HSE06 on r2SCAN geometries gives an O atom (bonded to 2 Ga and 1 Zn; to 1 In, 2 Ga and 1 Zn without the defect; 2.97 Å from the defect) at interstitial H (charge +1; as a hydroxyl; nearest metals Zn at 2.3 Å, In at 2.6 Å, Ga at 2.6 Å, Zn at 2.7 Å and In at 3.0 Å) in amorphous phase of InGaZnO4 (270 K/ps quench) (remark: such values missed their lab check; a learned potential made the glass) a quadrupole coupling C_Q of ¹⁷O of 3.64 MHz. LAK on r2SCAN geometries gives an O atom (bonded to 3 In; 3.33 Å from the defect) at an O vacancy holding one H (charge +1; as H on metal; the missing O was bonded to 4 In; nearest metals In at 2.0 Å, In at 2.5 Å, In at 2.6 Å, In at 3.0 Å and In at 3.7 Å) in amorphous In2O3 (a-In2O3) (remark: such values missed their lab check; a learned potential made the glass) a quadrupole coupling C_Q of ¹⁷O of 5.39 MHz.